DFT results

[PBEsol] aluminum diffusing along a symmetric Σ3 (112)[1-10] tilt boundary in FCC iridium (remark: the same calculation in r2SCAN missed its lab check): activation energy including any defect formation (along [1-10]) = 3.07 eV, activation energy including any defect formation (along [11-1]) = 3.37 eV
[r2SCAN] tetragonal TiTaN2 (No. 141), point defect Ga_Ta, chemically ordered alloy: Bader charge of Ga = 1.74 e, magnetic moment of Ga = 0 μB, relaxation volume = -1.2 Å³, shortest Ga-N distance = 2.04 Å
[RPBE] a single Ag adatom at a close-packed step of Ta(110): energy at the step's foot relative to the terrace = -0.129 eV
[rev-vdW-DF2] pristine m-HfO2(-111) surface, band of the rock of CH3 bonded to N (the 2nd highest in wavenumber of 3 such; one mode per cell) at the reacting site after the step SiMe2(NMe2)2 → SiMe2(NMe2)* + NMe2*, simulation cell of 1.3 nm² (remark: such values missed their lab check in r2SCAN+rVV10; the product may have lower forms): harmonic wavenumber = 1141 cm-1
[HSE06 on r²SCAN geometries] amorphous indium-gallium oxide (1:2 In:Ga), O atom (bonded to 3 Ga; 3.08 Å from the defect) at an O vacancy with two H 3.5 and 4.1 Å away (charge 0; as two H on metals; the missing O was bonded to 1 In and 2 Ga; the metals nearest to the vacant site are Ga at 2.0 Å, In at 2.0 Å, Ga at 2.3 Å, In at 3.0 Å and In at 3.5 Å) (remark: such values missed their lab check; a learned potential made the glass): quadrupole coupling C_Q of ¹⁷O = 5.35 MHz
[rev-vdW-DF2] MoCl(ads) → Mo(ads) + Cl(ads) on Mo3Si(110) (Si termination) with 5.9 Si nm⁻² preadsorbed, A = 1.35 nm² (remark: the surface itself rearranges): Mo-Cl distance in the transition state (breaking bond) = 3.05 Å, magnitude of the transition state's imaginary frequency (rigid slab) = 69 cm-1, net Bader charge on the adsorbate in the transition state = -0.49 e, zero-point correction to the forward barrier = 0.00 eV
[ωB97X-D3(BJ)] protonolysis channel of the gas-phase Al(CH3)2Cl + HN(CH3)2 reaction leading to Al(N(CH3)2)(CH3)Cl + CH4: activation entropy at 298 K and 1 bar (from separated reactants, singlet path) = -173.4 J/(mol K), zero-point contribution to the activation enthalpy (from separated reactants, singlet path) = -5.2 kJ/mol
[r²SCAN on HSE06 geometries] AlN (aluminum nitride), C_N–Ga_Al center, charge 0, spin 1/2, about C1 symmetry, nucleus: Ga with 1 C at 1.93 Å and 3 N at 1.95 to 1.96 Å, part of the defect, 1.93 Å from the atom with the most spin: quadrupole coupling eQVzz/h of ⁶⁹Ga = -26.9 MHz, net spin on the atom (in its Voronoi cell) = -0.004 electrons
[PBEsol] cubic Al (aluminum) (No. 225), randomly distributed substitutional Ta on Al sites, c = 5.8/100 per lattice site: shortest distance from Ta to the nearest Ta = 2.80 Å, shortest distance from Ta to the nearest Al = 2.73 Å, shortest distance from Al to the nearest Al = 2.70 Å
[PBEsol on HSE06 geometries] monoclinic zirconia (No. 14), point defect Se_O, charge +3, spin 1/2, on the O site with 3 Zr at a mean 2.09 Å, about C1 symmetry, nucleus: Zr with 6 O at 2.03 to 2.33 Å and 1 Se at 2.98 Å, 2.98 Å from the atom with the most spin (remark: this charge is never the stable one; the isotropic part is numerically unsure by about 3 MHz; the isotropic part lacks core polarization): isotropic ⁹¹Zr hyperfine coupling a = -8.05 MHz
[DD-r²SCAN] monoclinic gallium oxide, point defect Sr_Ga, Ga site type: 6 × O at mean 2.00 Å, spin polarization 1 μB at q = 0 and 0 μB at q = -1 (remark: the same atoms are lower as another defect; such values missed their lab check): vertical emission energy if radiative (electron capture at charge 0) = 2.51 eV, vertical photoionization energy (electron release from charge -1) = 5.09 eV
[r²SCAN+rVV10] vitreous La2Si2O7, one He atom, energetically preferred site in one glass model, centered 2.55 Å from the nearest atom of the unperturbed network, closest approach He–O at 2.59 Å (remark: not checked against measurements; a learned potential made the glass): solution energy (from the free gas, negative if bound) = 0.05 eV, zero-point correction to the solution energy = 0.04 eV
[HISS] β-silicon nitride, Va_Si–H_i center, N↑ − N↓ equivalent to 0 μB at q = -1 and 1 μB at q = -2, higher-lying local minimum at q = -1 (remark: one charge is never the lowest (negative U); such values missed their lab check): relaxation energy (charge -1, from the geometry of charge -2) = 0.99 eV, Huang Rhys factor (charge -1, from the geometry of charge -2) = 13, effective phonon energy (charge -1, along the -1/-2 configuration coordinate) = 67 meV, relaxation energy (charge -2, from the geometry of charge -1) = 1.04 eV, Huang Rhys factor (charge -2, from the geometry of charge -1) = 14, effective phonon energy (charge -2, along the -1/-2 configuration coordinate) = 69 meV
[r²SCAN+rVV10] layered hexagonal (held flat) Al0.67Sc0.33N with Zn on 8.33% of the cation sites and Hf on 8.33% of the cation sites, stress-free, one quasi-random Al24Sc16Hf4Zn4N48 cell: effective coordination number of Zn = 4.5, mean bond length of Zn = 2.115 Å, effective coordination number of N = 4.4, mean bond length of N = 2.038 Å
[RPBE//r²SCAN+rVV10] amorphous form of ZrF4, reaction ZrBr* + F* + SiBr4(g) → ZrBr2* + SiFBr3(g) at a top Zr atom (originally bonded to 6 F), cell area 1.39 nm² (remark: not checked against measurements; one site of one small amorphous model): reaction energy of the ligand's uptake = 0.28 eV
[ωB97M-V/SMD//B3LYP-D4 with 12 explicit outer waters] reaction [Zr(OH)4(H2O)2] + C4H6O4 ⇌ [Zr(C4H4O4)(OH)2(H2O)2] + 2 H2O in aqueous solution, ligand, in any protonation state: succinate (remark: not checked against measurements, and ωB97M-V/SMD's mean absolute error on binding constants is 2.5 log units): log10 of the equilibrium constant at 25 °C = 4.3, standard Gibbs energy of reaction at 25 °C = -24.4 kJ/mol